{"compound": "tetragonal TaVN₂", "space_group": "P4/mmm", "method": "DFT-LDA", "mass density [g/cc]": 11.50, "avg. NN distance r_NN [Å]": 2.104, "cell parameter a [Å]": 2.987, "unit-cell edge length c [Å]": 4.208, "⟨d_NN⟩ (V site, 6-fold coordination) [Å]": 2.109}
{"compound": "CoZnO2", "space_group": "R-3m", "system": "started as R-3m", "method": "SevenNet-l3i5 (machine-learned potential)", "total-energy difference E − E_P3m1 [meV atom⁻¹]": 77.21}
{"compound": "cubic ordered GaSb₀.₇₅As₀.₂₅", "space_group": "P4̄3m", "method": "PET-OMAD-S (machine-learned potential)", "V/N [Å³ per atom]": 27.0}
{"compound": "orthorhombic ordered SnS₀.₅Se₀.₅", "space_group": "Pmm2", "system": "-1% strain applied along the [010] axis", "method": "DFT (PBEsol)", "V/N [Å³ per atom]": 25.0}
{"compound": "SrPbTi2O6", "space_group": "P4/mmm", "system": "-2% biaxial strain in the (001) plane", "method": "r2SCAN meta-GGA", "perpendicular strain ε_⊥ along the (001) normal [%]": 1.514}
{"compound": "Pb2SeTe", "space_group": "P4mm", "system": "+1% uniaxial strain along [001]", "method": "r2SCAN meta-GGA", "minimum optical phonon frequency ω_min at the Γ point (imaginary modes negative) [cm-1]": -39.79}
{"compound": "monoclinic BaZrAl₄Ge₄", "space_group": "P2/m", "method": "DFT (PBEsol)", "DOS within ~0.2 eV of E_F [states/eV per atom]": 0.437}
{"compound": "δ′-NbN", "space_group": "P63/mmc", "method": "DFT-LDA", "remark": "doubtful: it includes the strain energy of another functional's geometry", "formation enthalpy [eV/atom]": -1.42, "expt.": "NbN (phase not stated): formation enthalpy -236.4 kJ/mol (298.15 K)"}